Calculated properties

Ag2S3SeSnSr (P21) was studied in GW (G0W0 from r²SCAN), where its strong optical absorption onset E_onset at 10 μm⁻¹ equals 2.876 eV, its reflectance at 589 nm equals 21.70 %, its n at 589 nm equals 2.744, its extinction coefficient κ (λ = 589 nm) equals 0.020, its n at 193 nm equals 2.362 and its extinction coefficient κ (λ = 193 nm) equals 1.693.

Within GAM, Cd2S2SeTeZn2 (Fmm2) is found to have a strong optical absorption onset E_onset at 10 μm⁻¹ of 2.481 eV, a reflectance at 589 nm of 23.41 %, a n at 589 nm of 2.841, an extinction coefficient κ (λ = 589 nm) of 0.290, a n at 193 nm of 1.808 and an extinction coefficient κ (λ = 193 nm) of 1.699.

C2HfSi (R3m) (uniaxial ε_[0001] = +2.25%, ε⊥ = 0) was studied in HSE06, where its strong optical absorption onset E_onset at 10 μm⁻¹ equals 2.352 eV, its reflectance at 589 nm equals 31.36 %, its n at 589 nm equals 3.529, its extinction coefficient κ (λ = 589 nm) equals 0.234, its n at 193 nm equals 2.457 and its extinction coefficient κ (λ = 193 nm) equals 1.583.

PbS4Te2Zn5 (R3) was studied in TASK, where its strong optical absorption onset E_onset at 10 μm⁻¹ equals 3.844 eV, its reflectance at 589 nm equals 17.85 %, its n at 589 nm equals 2.463, its extinction coefficient κ (λ = 589 nm) equals 0.000, its n at 193 nm equals 2.232 and its extinction coefficient κ (λ = 193 nm) equals 1.700.

Within PBEsol, MgZn5S6 (C222) (-3% uniaxial strain along [001]) is found to have a strong optical absorption onset E_onset at 10 μm⁻¹ of 3.701 eV, a reflectance at 589 nm of 20.93 %, a n at 589 nm of 2.687, an extinction coefficient κ (λ = 589 nm) of 0.004, a n at 193 nm of 2.302 and an extinction coefficient κ (λ = 193 nm) of 2.145.

Within r2SCAN, Cl6K2NaY (R-3) (under biaxial strain of +3% in the (0001) plane) is found to have a strong optical absorption onset E_onset at 10 μm⁻¹ of 5.940 eV, a reflectance at 589 nm of 6.373 %, a n at 589 nm of 1.675, an extinction coefficient κ (λ = 589 nm) of 0.000, a n at 193 nm of 2.128 and an extinction coefficient κ (λ = 193 nm) of 0.871.

Within HSE06, Cl6PtRa (R-3m) is found to have a strong optical absorption onset E_onset at 10 μm⁻¹ of 3.607 eV, a reflectance at 589 nm of 12.29 %, a n at 589 nm of 2.080, an extinction coefficient κ (λ = 589 nm) of 0.000, a n at 193 nm of 1.644 and an extinction coefficient κ (λ = 193 nm) of 0.696.

F6NO2Sb (Cmmm) (under 4 GPa pressure) was studied in r²SCAN+D3(BJ), where its strong optical absorption onset E_onset at 10 μm⁻¹ equals 4.967 eV, its reflectance at 589 nm equals 5.563 %, its n at 589 nm equals 1.617, its extinction coefficient κ (λ = 589 nm) equals 0.000, its n at 193 nm equals 1.760 and its extinction coefficient κ (λ = 193 nm) equals 0.144.

InWN3 (Pmc21) (on the lattice of YWN3) was studied in SG4, where its strong optical absorption onset E_onset at 10 μm⁻¹ equals 1.803 eV, its reflectance at 589 nm equals 43.48 %, its n at 589 nm equals 4.338, its extinction coefficient κ (λ = 589 nm) equals 1.484, its n at 193 nm equals 2.263 and its extinction coefficient κ (λ = 193 nm) equals 1.956.

Within r²SCAN+D3(BJ), Hf2S5SeTi (P3m1) is found to have a strong optical absorption onset E_onset at 10 μm⁻¹ of 1.788 eV, a reflectance at 589 nm of 39.80 %, a n at 589 nm of 4.025, an extinction coefficient κ (λ = 589 nm) of 1.221, a n at 193 nm of 2.061 and an extinction coefficient κ (λ = 193 nm) of 1.659.

thortveitite-type magnesium pyroarsenate (C2/m) was studied in HSE06, where its strong optical absorption onset E_onset at 10 μm⁻¹ equals 6.553 eV, its reflectance at 589 nm equals 6.717 %, its n at 589 nm equals 1.700, its extinction coefficient κ (λ = 589 nm) equals 0.000, its n at 193 nm equals 2.027 and its extinction coefficient κ (λ = 193 nm) equals 0.128.

ZnS (zinc sulphide) (P63/mmc) was studied in OFR2, where its strong optical absorption onset E_onset at 10 μm⁻¹ equals 3.076 eV, its reflectance at 589 nm equals 18.86 %, its n at 589 nm equals 2.534, its extinction coefficient κ (λ = 589 nm) equals 0.058, its n at 193 nm equals 2.077 and its extinction coefficient κ (λ = 193 nm) equals 1.863. When ZnS (phase not stated) is measured, the refractive index is 2.356 (Ag-activated).